Computed values

Ti on Hf's site next to interstitial H in HfO2 (Pca21) (in its lowest form at each charge) was studied in DD-r²SCAN (remark: the supercell may bias an open shell's anisotropy; not checked against measurements), where its lowest principal value of the force dipole tensor at defect charge q = 0 (positive when it dilates the crystal) equals -3.4 eV, its middle principal value of the elastic dipole tensor Pij at q = 0 (positive = expands the crystal) equals -0.2 eV and its highest principal component of the elastic dipole tensor, P_max (charge state 0, positive for expansion of the host) equals 2.4 eV.
Within DFT-PBEsol, the band of the symmetric C-H stretch of CH3 bonded to Al (one mode per cell) at the reacting site after the step AlMe2* → AlMe* + Me* (earlier: AlMe3 monomer dissociates at its bond to Me) on bare amorphous InGaZnO₄ (1.2 nm² surface cell) (remark: such values missed their lab check in r2SCAN+rVV10; one small patch, and a learned potential made the glass; the product may have lower forms) is found to have a harm. freq. of 2945 cm-1.
Within ωB97X-D3(BJ), the gas-phase ligand exchange SiHCl₃ + Si(CH₃)₃[N(CH₃)₂] ⟶ SiHCl₂N(CH₃)₂ + SiCl(CH₃)₃ is found to have a change in entropy from reactants to products at 298 K and 1 bar of 6.4 J/(mol K) and a reaction zero-point energy change ΔE_ZPE of 1.5 kJ mol⁻¹.
Within transition-state theory on RPBE//r²SCAN+rVV10, the reaction AlCl3(g) → AlCl2* + Cl* (dissociative adsorption; AlCl2 goes to the N atom and Cl to the In atom) at two top atoms that face each other across a trough (bare In and bare N) on clean InN(101̄0) surface (1.61 nm² supercell) (remark: r2SCAN+rVV10 missed its lab check on barriers) is found to have a log₁₀ of the first-order rate constant for reaction from the adsorbed state, in s⁻¹, at 400 °C of 8.9, a log₁₀ of the first-order rate constant for reaction from the adsorbed state, in s⁻¹, at 550 °C of 9.5 and a log₁₀ of the first-order rate constant for reaction from the adsorbed state, in s⁻¹, at 700 °C of 9.9.
Substitutional sulfur on the oxygen site adjacent to substitutional beryllium on the gallium site in β-Ga₂O₃ (C2/m, no. 12) (q = 0, S = 1/2, Ga site (4 O neighbors, d_avg = 1.84 Å) and O site (3 Ga neighbors, d_avg = 1.91 Å), near-Cs symmetry) was studied in r²SCAN on HSE06 geometries (remark: this charge is never the stable one), where its spin population summed over all Be atoms equals 0.00 electrons, its spin population summed over all Ga atoms equals -0.01 electrons, its spin population summed over all O atoms equals 0.32 electrons and its spin population summed over all S atoms equals 0.69 electrons.
Within DFT-PBEsol, Ni (Fm3̄m, no. 225) (under (111)[1̄1̄2] shear, all other stress components relaxed) is found to have a length of the most stretched Ni–Ni bond at 0% shear strain of 2.450 Å, a length of the most stretched Ni–Ni bond at 1.4% shear strain of 2.458 Å, a length of the most stretched Ni–Ni bond at 3.5% shear strain of 2.471 Å, a length of the most stretched Ni–Ni bond at 7% shear strain of 2.497 Å, a length of the most stretched Ni–Ni bond at 10.5% shear strain of 2.528 Å and a length of the most stretched Ni–Ni bond at 14% shear strain of 2.564 Å.
Within harmonic transition-state theory on rev-vdW-DF2, the reaction Co(iPr-amd)2* → Co(iPr-amd)* + iPr-amd* on Si-terminated CoSi2(111) precovered with 4.0 I per nm² (1.49 nm² cell, iPr-amd: N,N'-diisopropylacetamidinate) (remark: this method missed its lab check on clean surfaces' barriers; a lower path may have been missed; may be too fast, as any rise to the separated fragments isn't counted) is found to have a log10 k_fwd (s⁻¹) at 200 °C of -6.1, a log10 k_fwd (s⁻¹) at 300 °C of -3.2 and a log10 k_fwd (s⁻¹) at 400 °C of -1.2.
Within PBEsol on HSE06 geometries, substitutional technetium on the tin site in rutile SnO₂ (P4₂/mnm, no. 136) (charge +2, spin 1/2, about D2h symmetry, nucleus: O with 1 Tc at 1.89 Å and 2 Sn at 2.21 Å, 1.89 Å from the atom with the most spin, mean of 2 alike) is found to have an a_iso(¹⁷O) of 0.86 MHz, a ¹⁷O dipolar hyperfine coupling T (A∥ = a_iso + 2T) of 1.67 MHz, a ¹⁷O nuclear quadrupole coupling e²Qq/h of 2.72 MHz and a N↑ − N↓ in the atom's Voronoi cell of -0.013 electrons.
Substitutional yttrium on the hafnium site adjacent to substitutional lanthanum on the zirconium site in HfZrO₄ (Pc, no. 7) (polar orthorhombic phase, Hf and Zr in alternate (001) planes, charge 0, atom: Zr with 8 O at 2.00 to 2.51 Å, 3.5 Å from the defect) was studied in PBEsol ΔSCF on r²SCAN geometries (remark: such values missed their lab check, which had only other elements), where its Zr 3d XPS chemical shift relative to the defect-free host equals 0.01 eV.
gaseous SiMe3(OH) (name: hydroxytrimethylsilane) was studied in binary-encounter-Bethe (BEB) theory on G0W0 levels//ωB97X-D3(BJ) (remark: not checked against measurements), where its total electron ionization cross section at 100 eV equals 14.3 Å², its total electron ionization cross section at 200 eV equals 11.3 Å², its total electron ionization cross section at 500 eV equals 6.60 Å² and its total electron ionization cross section at 1000 eV equals 3.99 Å².
the reaction Ni(CH₂CHCH₂)₂(g) + 11 AlH(CH₃)₂(g) → NiAl₃(s) + 2 Al(CH₂CHCH₂)(CH₃)₂(g) + 6 Al(CH₃)₃(g) + 11/2 H₂(g) was studied in optB88-vdW//rev-vdW-DF2 (remark: this method missed its lab check, putting depositions too far uphill), where its electronic energy change of the reaction, ΔE equals -6.98 eV, its reaction free energy at 200 °C with each gas at 1 bar equals -6.45 eV, its reaction free energy at 300 °C with each gas at 1 bar equals -6.40 eV and its reaction free energy at 400 °C with each gas at 1 bar equals -6.35 eV.
Within DFT-HSE06, a tungsten interstitial defect in GaN (charge +1, spin 1/2, about Cs symmetry, nucleus: Ga with 4 N at 1.89 to 1.98 Å and 1 W at 2.71 Å, 2.71 Å from the atom with the most spin) (remark: the isotropic part lacks core polarization) is found to have a ⁶⁹Ga principal hyperfine coupling constant (smallest in magnitude) of -13.3 MHz, an intermediate-magnitude principal value of the ⁶⁹Ga hyperfine tensor of -18.5 MHz and a ⁶⁹Ga principal hyperfine coupling constant (largest in magnitude) of -22.2 MHz.
Within r²SCAN on HSE06 geometries, substitutional chromium on the aluminum site in α-Al₂O₃ (R3̄c, no. 167) (charge +2, spin 1/2, about C1 symmetry, nucleus: Al with 6 O at 1.82 to 2.05 Å, 2.84 Å from the atom with the most spin) (remark: the sign means little, as η is near 1) is found to have a quadrupole coupling constant CQ(²⁷Al) of 2.64 MHz.
Within HSE06 on r²SCAN geometries, wurtzite CdS (P63mc) with Al on 6.25% of the Cd sites (1.2×10²¹ cm⁻³) (periodic array of neutral dopants, at the undoped r2SCAN+rVV10 lattice, no spin-orbit coupling) (remark: not checked against measurements; the Fermi level is uncertain) is found to have an EF − E_CBM of 1.389 eV.
Within DFT-HSE06, amorphous indium magnesium oxide (In:Mg = 5:1 in atomic ratio) with interstitial hydrogen (remark: a learned potential made the glass; the activation energy is too high, to judge by measurements on In-Ga-Zn oxides) is found to have a σ(Em) for long-range migration from the deepest site, over samples, q = +1 of 0.22 eV.
Within rev-vdW-DF2, the surface step Rh(CH₂CHCHCH₂)* + O* → Rh* + CH₂CHCH(CH₂)O* on a Rh(100) surface (remark: an earlier saddle may be higher) is found to have a breaking Rh-C bond distance at the TS of 2.85 Å, a carbon-oxygen distance in the activated complex (bond being formed) of 2.00 Å, a modulus of the imaginary harmonic frequency of the transition structure on a rigid slab of 384 cm-1, a net Bader charge on the adsorbate in the activated complex of -0.77 e and a zero-point energy correction to the forward activation energy of -0.05 eV.